Simulation summary

Crystal	System	Functional	Remark	Initial-state Ge 2p core-level binding energy shift relative to the pristine crystal for an atom 2.6 Å from the defect center [eV]	Initial-state ΔEB(Ge 2p), defective minus perfect crystal, for a single atom 2.7 Å from the defect centre (lower signed value of 2 site types there) [eV]	Ge 2p BE(defective) − BE(pristine), initial state only, single atom, higher-valued of 2 kinds of site at 2.7 Å from the defect centre [eV]	Initial-state Ge 2p core-level binding energy shift relative to the pristine crystal for an atom 2.8 Å from the defect center [eV]	Mean initial-state Ge 2p binding energy shift of 2 atoms at 3.8 Å from the defect centre, relative to the pristine crystal [eV]	Average initial-state Ge 2p core-level shift (CLS, binding-energy scale) from pristine bulk for 2 atoms in the shell 3.9 Å from the defect center, lower in value of the shell's 2 environments [eV]
Ge (germanium)	F_i-Al_Ge pair, at the experimental lattice parameters, charge state 0	DFT (r2SCAN)	such values missed their lab check; one k-point can split like atoms by about 0.3 eV	-0.63	-0.58	0.72	-0.57	0.04	-0.01